Simulation summary

Calculations on solid Ni(thd)2(phen) (molecular crystal, space group P-1, 2 formula units per primitive cell, an ordered model of a disordered crystal) with r²SCAN+rVV10//rev-vdW-DF2 (remark: the same calculation in rev-vdW-DF2 missed its lab check on differences between like compounds) yield a static sublimation energy (no vibrations) of 192.3 kJ/mol and a sublimation enthalpy at 298 K (estimated as the static energy minus 2RT) of 187.3 kJ/mol.
With B3LYP-D4/C-PCM, we obtain for the first intermediate in the aqueous cleavage of the Si-N bond of SiF3-N(CH3)SiH3 (a cluster model of SiCN) by HF (3 further explicit waters, etchant at 1 mol/L, associative path; at this point: adduct) a Si-N distance (bond to the leaving group) of 1.743 Å.
With ωB97M-V//ωB97X-D3(BJ), we obtain for the gas-phase ion-pair formation e⁻ + Pt(vtms)(CO)2 → Pt(vtms)(CO)⁻ + CO⁺ + e⁻ (vtms: vinyltrimethylsilane) (remark: not checked against measurements) a thermochemical threshold energy at 0 K of 14.63 eV.
Calculations on a zinc dopant on an aluminum site next to a lithium dopant on an aluminum site in aluminum nitride (charge 0, spin 3/2, about Cs symmetry, nucleus: Al with 4 N at 1.86 to 1.89 Å, 3.82 Å from the atom with the most spin, mean of 2 alike) with DFT-HSE06 yield a quadrupole coupling eQVzz/h of ²⁷Al of 2.30 MHz, a field-gradient asymmetry η of 0.88, a net spin on the atom (in its Voronoi cell) of -0.001 electrons, a net s spin on the atom (in its PAW sphere) of -0.003 electrons, a net p spin on the atom (in its PAW sphere) of -0.005 electrons and a net d spin on the atom (in its PAW sphere) of 0.004 electrons.
Calculations on a selenium dopant on an oxygen site in beta-gallium oxide (space group C2/m, #12) (on the O site with 3 Ga neighbours at a mean 1.91 Å, net spin 1 μB at charge +3 and 0 μB at charge +2) with DFT-HSE06 (remark: one charge is never the lowest (negative U); the host also self-traps holes; such barriers missed their lab check, and real ones can be far lower) yield a classical capture barrier from the configuration-coordinate curves (hole capture at charge +2) of 0.02 eV and a Marcus capture barrier (hole capture at charge +2) of 0.03 eV.
With r²SCAN+rVV10, we obtain for the (001) surface of P (space group Cmce) (black-phosphorus-type structure, axes a < c < b, 17.9 Å slab, relaxed in the 1×1 cell, cut between atomic planes 0.76 Å apart, for the P atom 1.34 Å below the outermost atom) an outward displacement from the bulk site of -0.17 Å, a lateral displacement from the bulk site of 0.43 Å, a Bader charge of -0.10 e and a shortest P-P distance of 2.136 Å.
With HSE06 on r²SCAN geometries, we obtain for a Ga atom (bonded to 4 O at 1.81 to 1.93 Å) in Ga-Zn-O in the amorphous phase (Ga:Zn at. ratio 1:1) (defect-free, quenched sample 3) (remark: such values missed their lab check; a learned potential made the glass) a quadrupole coupling C_Q of ⁷¹Ga of -14.3 MHz.
Calculations on an O atom (bonded to 2 In, 1 Ga and 1 Zn; 2.83 Å from the defect) at interstitial H (charge -1; as H on metal; nearest metals Ga at 1.5 Å, Ga at 2.5 Å, Ga at 2.7 Å, In at 2.9 Å and In at 3.2 Å) in amorphous multicomponent oxide with In, Ga and Zn cations in a mole ratio of 2:3:1 with DFT-r2SCAN (remark: such values missed their lab check; a learned potential made the glass; usually not the lowest form at this charge) yield a quadrupole coupling C_Q of ¹⁷O of 2.23 MHz and a field-gradient asymmetry η of 0.54.
Calculations on an O atom (bonded to 1 In and 2 Ga; 2.97 Å from the defect) at an O vacancy (charge +2; the missing O was bonded to 2 In and 1 Ga; nearest metals Ga at 2.1 Å, In at 2.2 Å, In at 2.4 Å, Ga at 2.9 Å and Ga at 3.4 Å) in In-Ga-O in the amorphous phase (In:Ga at. ratio 1:2) with DFT-r2SCAN (remark: not checked against measurements; a learned potential made the glass; without the cell's charged background, about 0.2 eV higher per unit of positive charge; with the core hole its sign may differ) yield an initial-state O 1s binding-energy shift (relative to its element's mean in the defect-free film) of 0.03 eV and an initial-state O 1s binding-energy shift (relative to the same atom without the defect) of 0.20 eV.
With LAK on r²SCAN geometries, we obtain for a Ga atom (bonded to 4 O and 1 H; to 4 O without the defect; 1.74 Å from the defect) at interstitial H (charge -1; as H on metal; nearest metals Zn at 1.7 Å, Ga at 1.7 Å, Zn at 2.6 Å, Ga at 3.2 Å and In at 3.3 Å) in amorphous multicomponent oxide with In, Ga and Zn cations in a mole ratio of 1:1:2 (remark: such values missed their lab check; a learned potential made the glass; usually not the lowest form at this charge; includes a lasting rearrangement of the glass) a quadrupole coupling C_Q of ⁷¹Ga of 21.4 MHz.
With DFT-r2SCAN, we obtain for a phosphorus interstitial defect in tungsten carbide (space group P-6m2, #187) (another low site, P next to 3 C, 1.68 Å from the nearest ideal C site) a shortest P-C distance of 1.79 Å.
With DD-PBE0 on HSE06 geometries, we obtain for a zinc dopant on an indium site next to a gallium dopant on an indium site in bixbyite indium oxide (charge 0, spin 1/2, on the In site with 6 O at a mean 2.18 Å and the In site with 6 O at a mean 2.19 Å, about C1 symmetry, nucleus: O with 1 Ga at 1.97 Å and 2 In at 2.20 to 2.23 Å, 2.74 Å from the atom with the most spin) (remark: a lower, rearranged state exists) an isotropic ¹⁷O hyperfine coupling a of -7.68 MHz, an axial ¹⁷O hyperfine coupling b (A∥ = a + 2b) of -9.52 MHz, a quadrupole coupling eQVzz/h of ¹⁷O of -2.54 MHz and a net spin on the atom (in its Voronoi cell) of 0.054 electrons.
Calculations on a Ti atom (bonded to 4 Cl, and to O of the surface) of intact adsorbed TiCl4 on hydroxylated anatase TiO2(001), with 4.7 terminal OH per nm² (coverage 0.78 per nm²) with r²SCAN ΔSCF on r²SCAN+rVV10 geometries (remark: its lab check passed, but had no case like this; the real surface's full reconstruction is left out; a bond of the surface opens; less sure, as electrons probably drifted into a level that the hole pulls down; less sure for a transition metal in a compound) yield a core-level Ti 2p3/2 binding-energy shift (relative to the substrate's own line) of 0.12 eV and a final-state (screening) part of the Ti 2p3/2 shift (relative to the substrate's own line) of 0.22 eV.
With DFT-r2SCAN, we obtain for a Zn atom (bonded to 4 O at 1.88 to 2.05 Å) in amorphous Ga-Zn oxide (Ga:Zn = 1:5) (defect-free, quenched sample 6) (remark: such values missed their lab check; a learned potential made the glass) a quadrupole coupling C_Q of ⁶⁷Zn of 20.8 MHz and a field-gradient asymmetry η of 0.80.
With ωB97M-V/SMD//B3LYP-D4 with 12 explicit outer waters, we obtain for the reaction of [Co(H₂O)₆]²⁺ with C₇H₅N₂⁻ in water to give [Co(C₇H₆N₂)(OH)(H₂O)₃]⁺ and 2 H₂O (ligand, in any protonation state: benzimidazole) (remark: this method missed its lab check; the method's mean absolute error on like measurements is 2.5 log units) a log10 of the binding constant at 25 °C of 7.3 and a standard Gibbs energy of reaction at 25 °C of -41.4 kJ/mol.
With r²SCAN+rVV10//rev-vdW-DF2, we obtain for the reaction Ru(chd)(CO)3* → Ru(cyclo[CH2CHCHCHCHCH])(CO)3* + H* on Ru(10-15) (chd: 1,3-cyclohexadiene) (remark: this method puts whole depositions too far uphill; an adsorbate's ring lies on the surface, and has nearly left its metal) a reaction energy (each species adsorbed separately) of -0.95 eV.
With DFT-HSE06, we obtain for wz-AlN containing Mg and Zr at overall cation-site fractions of 25% and 25%, with both dopants limited to every other (0001) cation layer (stress-free, Al24Mg12Zr12N48 cell) a longitudinal sound speed along c at open circuit of 7.74 km/s.
With r²SCAN+rVV10, we obtain for the band of the scissor of NH2 bonded to Hf (mixed with the scissor of NH2 bonded to Hf and Si; 2 modes per cell) at the reacting site after the step N-HfCl2(NH2)* + NH3 → N-HfCl(NH2)2* + HCl (earlier: HfCl4 binds at N-H and loses Cl as HCl, then NH3 replaces the grafted group's Cl with NH2, releasing HCl) on β-Si₃N₄(0001) (NH₂: 6.0 nm⁻², NH: 6.0 nm⁻²) (1.5 nm² cell) (remark: such values missed their lab check in r2SCAN+rVV10; the product may have lower forms) a harmonic wavenumber (intensity-weighted mean) of 1541 cm-1 and a harmonic wavenumber with D in place of H of 1140 cm-1.
With DFT-PBEsol, we obtain for diffusion of the pair of substitutional Ti and a vacancy on Ru sites along the Σ5 (310)[001] symmetric tilt grain boundary in CsCl-type RuAl (remark: not checked against measurements; not relaxed in its magnetic state) a segregation energy from the same defect in bulk RuAl (negative if bound) of -2.00 eV.
Calculations on an ordered alloy with Bi substituting for 1 of 8 P atoms in indium phosphide (space group F-43m, #216) (neutral In8P7Bi cell of symmetry F-43m, in shear on (111) along [11-2], other stresses relaxed) with DFT-r2SCAN yield a distance between the In-Bi neighbours that the load stretches most (at 17.5% shear strain) of 2.801 Å, a distance between the In-Bi neighbours that the load stretches most (at 21% shear strain) of 2.812 Å, a distance between the In-Bi neighbours that the load stretches most (at 22.8% shear strain) of 2.818 Å, a distance between the In-Bi neighbours that the load stretches most (at 24.5% shear strain) of 2.830 Å, a distance between the In-Bi neighbours that the load stretches most (at 26.2% shear strain) of 2.840 Å and a distance between the In-Bi neighbours that the load stretches most (at 28% shear strain) of 2.858 Å.
With DFT-r2SCAN, we obtain for an oxygen vacancy next to a carbon dopant on an oxygen site in m-hafnium oxide (on the O site with 4 Hf neighbours at a mean 2.20 Å and the O site with 3 Hf neighbours at a mean 2.08 Å, net spin 0 μB at charge +2 and 1 μB at charge +1, in a metastable form at charge +1) (remark: it has rearranged away from the named sites; one charge is never the lowest (negative U); from an extrapolated curve; such values missed their lab check) a relaxation energy (charge +1, from the geometry of charge +2) of 1.07 eV.
Calculations on the aqueous Al(OH)₂(H₂O)-NH₂ + HBr reaction (Al–N cleavage, AlN cluster model) (3 further explicit waters, etchant at 1 mol/L, its parts already together, an alternative to the lowest path found, direct path with no adduct) with PBE0-D3(BJ)/SMD//B3LYP-D4 (remark: this method missed its lab check; the metal has fewer neighbors than in many solids, so may react far more easily than its film; the metal may hold too few waters; ωB97M-V's barriers on metals are below measured ones) yield a Gibbs energy barrier at 25 °C (largest rise from the reactants or any minimum reached first) of 56.9 kJ/mol.
Calculations on chromium interstitial migration in trinickel silicide (space group Pm-3m, #221) with RPBE on r²SCAN geometries yield a magnetic moment of Cr (at the transition state) of 1.18 μB.
With HSE06 (partly with r²SCAN force constants) + T-matrix and Boltzmann transport, we obtain for substitutional iridium in carbon (space group Fd-3m, #227) (charge -1, no free-carrier scattering, 1e20 defects/cm³) (remark: the same calculation in r2SCAN missed its lab check on dopants that give free carriers; from a small supercell, whose images affect the defect strongly; the force constants are rough) a lattice thermal conductivity at 300 K (free paths limited by boundaries to 20 nm) of 61.2 W/(m K), a lattice thermal conductivity at 300 K (free paths limited by boundaries to 100 nm) of 154 W/(m K) and a lattice thermal conductivity at 300 K (free paths limited by boundaries to 1000 nm) of 258 W/(m K).